DFT results

## triclinic Cl₈CuH₂Pu in P-1, #2
r²SCAN+rVV10 results
formation enthalpy: -1.27 eV/atom

## orthorhombic LiNpSe₄U in Imma, #74
r²SCAN+rVV10 results
formation enthalpy: -1.60 eV/atom

## monoclinic Hg₃La₄Ni₂ in P2/m, #10
DFT (r2SCAN) results
formation enthalpy: -0.50 eV/atom

## Tb7FeI12 in R-3
r²SCAN+rVV10 results
formation enthalpy: -1.38 eV/atom

## monoclinic OP₂S₃Sc₆ in C2/m, #12
DFT (r2SCAN) results
formation enthalpy: -2.10 eV/atom

## rhombohedral (CH₆N₃)(BF₄) in R3m, #160
r²SCAN+rVV10 results
formation enthalpy: -1.35 eV/atom

## RbTl4Np3O12 in Im-3m
DFT (r2SCAN) results
formation enthalpy: -2.24 eV/atom

## tetragonal ordered Mg₃In₀.₅Ga₀.₅ in P4/mmm, #123
DFT (r2SCAN) results
formation enthalpy: -0.10 eV/atom

## Li2Mn2N3 in C2/m
DFT (r2SCAN) results
formation enthalpy: -0.54 eV/atom

## monoclinic GaHf₄Zr in C2/m, #12
DFT (r2SCAN) results
formation enthalpy: -0.15 eV/atom

## monoclinic Cl₄CuV in P2/m, #10
r²SCAN+U+rVV10 results
formation enthalpy: -1.19 eV/atom

## monoclinic Np₂O₁₀Y₃ in C2/m, #12
DFT (r2SCAN) results
formation enthalpy: -3.58 eV/atom

## Cs2SnTeSe2 in C2/m
r²SCAN+rVV10 results
formation enthalpy: -1.02 eV/atom

## Ni5CuSi3 in P63/mcm
DFT (r2SCAN) results
formation enthalpy: -0.42 eV/atom

## hexagonal B₂MgNi₃ in P6₄22, #181
DFT (r2SCAN) results
formation enthalpy: -0.39 eV/atom

## monoclinic C₁₈H₁₈O₆Zn in C2, #5
r²SCAN+rVV10 results
formation enthalpy: -0.36 eV/atom

## orthorhombic FeSiY₂ in Amm2, #38
DFT (r2SCAN) results
formation enthalpy: -0.43 eV/atom

## SrMgIn in P-62m
DFT (r2SCAN) results
formation enthalpy: -0.39 eV/atom

## Ti4GeSb7 in Pm
DFT (r2SCAN) results
formation enthalpy: -0.37 eV/atom

## monoclinic LaRhZn₁₁ in C2/m, #12
DFT (r2SCAN) results
formation enthalpy: -0.29 eV/atom

## monoclinic BaBr₆Zr in C2/m, #12
r²SCAN+rVV10 results
formation enthalpy: -1.90 eV/atom

## rhombohedral MnO₁₂Re₂Sr₄ in R-3m, #166
r²SCAN+U results
formation enthalpy: -2.63 eV/atom

## orthorhombic Ni₂Sc₂Si₃ in Cmcm, #63
DFT (r2SCAN) results
formation enthalpy: -0.83 eV/atom

## orthorhombic S₄Sr₂U in Pbam, #55
r²SCAN+rVV10 results
formation enthalpy: -2.21 eV/atom